Calculated properties

crystal & case & functional & remark & F binding energy relative to interstitial F 6.3 Å into a-InGaZnO4, positive if bound, E_F at the VBM of a-InGaZnO4 [eV] & binding energy (positive if bound) relative to interstitial F 6.3 Å into the amorphous InGaZnO4, Fermi level at mid-gap of amorphous InGaZnO4 [eV] & F binding energy relative to interstitial F 6.3 Å into a-InGaZnO4, positive if bound, E_F at the CBM of a-InGaZnO4 [eV] \\
\hline
carbon on the oxygen site with added fluorine near the interface of a-Al2O3 on a-InGaZnO4 & 1.2 Å into the amorphous InGaZnO4 from interface 1 & HSE & one site in one model; includes a wider rearrangement of the stack; a nearby site is lower; a lower state of another sort isn't counted; not checked against measurements & -2.52 & 0.10 & 0.24 \\